DFT results

ScHfZn2 (space group P4/mmm) by r²SCAN → formation enthalpy -0.31 eV/atom
NbCoRhIr (space group Pmmm), 193Ir Mössbauer spectrum by r²SCAN → quadrupole splitting (QS) at the Ir site 1.81 mm/s, Ir-site V_zz 11.5 ×10²¹ V/m², η_Q(Ir) 0.33
trigonal Ba₂Zn₂O₂TeSe (space group P3m1, trigonal) by r²SCAN → hole-polaron mass m_pol 1.4 m₀
tetragonal RbCuMnS₂ (space group I4̄m2, tetragonal) by r²SCAN+SOC → orbital contribution to the Mn magnetic moment with spins oriented along the c axis 0.005 μB, Mn orbital moment for magnetization along [110] 0.007 μB
monoclinic Y₃AuAl₃ (space group C2/m, monoclinic) by r²SCAN → Au-site V_zz 18.8 ×10²¹ V/m², η_Q(Au) 0.09, unsigned quadrupole coupling constant (QCC) of Au 248 MHz, max. NQR freq. (Au) 124 MHz
tetragonal K₂Mg₅Sn₃ (space group I4/mmm, tetragonal) by HSE06+SOC → intrinsic S_cc(900 K) 3 uV/K
monoclinic NaNiUS₄ (space group P2₁/m, monoclinic) by r²SCAN → mean atoms-in-molecules (AIM) charge on Na 0.89 e, mean atoms-in-molecules (AIM) charge on Ni 0.60 e, mean atoms-in-molecules (AIM) charge on U 2.12 e, mean atoms-in-molecules (AIM) charge on S -0.90 e
triclinic Zn₂CrTa₂O₈ (space group P1̄, triclinic) by r²SCAN → AFM–PM transition temperature T_N 16 K, magnetic transition temperature (MFA) 146 K, θ_CW -146 K, magnon band width 16 meV, maximum magnon velocity 6.3 km/s, spin-wave velocity along the slowest direction 0.31 km/s